Calculated properties

Crystal & Symmetry & System & Theory & Remark & Mean electron mass [electron masses] \\
\hline
LiNiO$_6$I & P312 & - & LDA+U & - & 1.39 \\
KSnAs & P63mc & -2% biaxial strain in the (10-10) plane & LDA & doubtful & 0.10 \\
C$_2$H$_6$N$_{10}$O$_2$ & P$\bar{1}$ & P = 3 GPa & HSE06+D3 & doubtful: two programs disagree under rVV10 & 2.68 \\
C$_{13}$H$_{10}$P$_4$O$_5$ & C2 & - & r2SCAN+D4 & doubtful: the cell isn't fully relaxed & 2.81 \\
Cu$_3$K$_2$RbP$_2$ & #166 & under uniaxial strain of +0.75% in the [11-20] direction & r2SCAN+rVV10 & doubtful & 0.39 \\
C$_6$H$_2$Al$_2$Cl$_2$O$_4$ & P$\bar{1}$ & - & r2SCAN+D3(BJ) & doubtful: two programs disagree under rVV10 & 1.96 \\
BiFe$_2$F$_9$ (bismuth iron fluoride) & P321 & - & optB88-vdW & not the ground state; doubtful & 5.69 \\
Rb$_2$GeClBr$_5$ & I4mm & (001)-plane biaxial strain: +2.4% & GLLB-SC & - & 0.55 \\